When cubic Sr₄SeS₃ (space group Pm3̄m) is calculated with GGA-PBEsol (remark: doubtful: it includes the strain energy of another functional's geometry), the E_mix (ref. SrSe and SrS, both Fm3̄m) is 11.03 meV per atom.